Simulation summary

## aminated monoclinic HfO2(001), with 3.8 bridging NH2 and 3.8 bridging OH per nm², reaction O-H* + HfCl4 → O-HfCl3* + HCl, 1.06 nm² cell, gas at 10 Pa
transition-state theory on HSE06-D3(BJ)//r2SCAN+rVV10 results
remark: r2SCAN+rVV10 missed its lab check on sticking probabilities; the slab has a lower form
log₁₀ of the net reaction rate per surface site (s⁻¹) at 150 °C, side reactions ignored: 0.0
log₁₀ of the net reaction rate per surface site (s⁻¹) at 250 °C, side reactions ignored: 2.4
log₁₀ of the net reaction rate per surface site (s⁻¹) at 350 °C, side reactions ignored: 3.8
log₁₀ of the net reaction rate per surface site (s⁻¹) at 450 °C, side reactions ignored: 4.0